DFT results

Calculations on beryllium selenide [#164] with r2SCAN+D3(BJ) yield a hole mass (harmonic mean over directions) of 0.488 m_e.
With vdW-DF-cx, we obtain for AgIrS2 [P-3m1] a hole mass (harmonic mean over directions) of 0.383 m_e, a shear modulus (Hill average) of 13.71 GPa, a Young's modulus (Hill average) of 39.50 GPa, an elastic constant C11 of 176.9 GPa and an elastic constant C12 of 93.40 GPa.
Calculations on tetracyanoethylene [#14] (+1.6% biaxial strain parallel to (010)) with rev-vdW-DF2 (remark: doubtful) yield a hole mass (harmonic mean over directions) of 2.199 m_e.
With LDA, we obtain for ordered Cs0.5Rb1.5PdH4 [#81] (under an applied pressure of 2 GPa) (remark: doubtful) a hole mass (harmonic mean over directions) of 8.575 m_e.
Calculations on Ba2SeH2 [#139] (+0.8% [100] uniaxial strain) with HSE (remark: doubtful: two programs disagree under PBEsol) yield a hole mass (harmonic mean over directions) of 2.094 m_e.
Calculations on ordered Al0.625Ga0.375N [#21] with TASK (remark: doubtful) yield a hole mass (harmonic mean over directions) of 0.592 m_e.
Calculations on AgCNTe [Pnnm] with r²SCAN yield a hole mass (harmonic mean over directions) of 0.477 m_e and a median energy of the optical transitions of 5.397 eV.
Calculations on Mg2In2S3Te2 [#164] with rev-vdW-DF2 yield a hole mass (harmonic mean over directions) of 0.251 m_e.
With r²SCAN, we obtain for ordered CaSn0.5Ge0.5O3 [#87] (remark: doubtful) a hole mass (harmonic mean over directions) of 1.648 m_e.
Calculations on AgIn2Cl7 [#166] with r²SCAN (remark: doubtful) yield a hole mass (harmonic mean over directions) of 2.802 m_e.
Calculations on Cs2UO2I4 [#12] with GGA-PBEsol (remark: doubtful) yield a hole mass (harmonic mean over directions) of 1.376 m_e, a Poisson's ratio (Hill average) of 0.340 and a longitudinal speed of sound in a polycrystal of 1.595 km/s.
Calculations on a sheet of InSiTe3 (-3% biaxial strain in its plane) with HSE (remark: doubtful) yield a hole mass (harmonic mean over directions) of 0.275 m_e.